DFT results

BaSn2 intermetallic (space group P-3m1, #164) | r2SCAN with spin-orbit coupling | signed inversion gap at the r2SCAN level (positive if normal, negative if inverted) -1.47 eV
P2Te3 (space group C2/m) | r2SCAN with spin-orbit coupling | signed inversion gap at the r2SCAN level (positive if normal, negative if inverted) 0.62 eV